DFT results

Crystal	Space group	Case	Theory	Remark	Voronoi atomic spin population ρ [electrons]
polar orthorhombic HfO2	Pca2_1	scandium substituting for hafnium next to magnesium substituting for hafnium (Sc_Hf–Mg_Hf), charge 0, spin 1/2, about C1 symmetry, nucleus: Hf with 7 O at 2.03 to 2.26 Å, 4.61 Å from the atom with the most spin	PBEsol on HSE06 geometries	a lower, rearranged state exists; the electron may be partly the host's own	0.001